Computed values

InGa₄NAs₄ (R3m) was studied in HSE06, where its computed VBM–CBM gap equals 0.00 eV.